Crystal & Space group & System & Functional & Result \\
\hline
ordered In0.5Ga0.5P0.25Sb0.75 & P3m1, trigonal & (11-20) facet, 4.3-Å-thick slab & PBEsol & E_vac − E_CBM 3.78 eV \\
TaNbP2 & C2 & - & PET-OMAD-S (machine-learned potential) & heat of formation -1.07 eV/atom \\